r²SCAN+rVV10//rev-vdW-DF2 run on CH₂CH₂OH on ethylbenzene-modified Ru(0001) (1.3 ethylbenzene molecules nm⁻²), 1.59 nm² cell, PhEt: ethylbenzene (remark: the same calculation in rev-vdW-DF2 missed its lab check on clean surfaces; the clean surface's cell may differ in width) finished: change in adsorption energy relative to the clean surface (positive = weaker binding) = 0.32 eV
rev-vdW-DF2 run on H₂ adsorbed on Mo(110) with an O precoverage of 10.7 nm⁻², lateral cell area: 1.12 nm² (remark: this method missed its lab check on clean surfaces; it may split as it lands; the layer has a lower arrangement that the search missed) finished: change in adsorption energy relative to the clean surface (positive = weaker binding) = 0.14 eV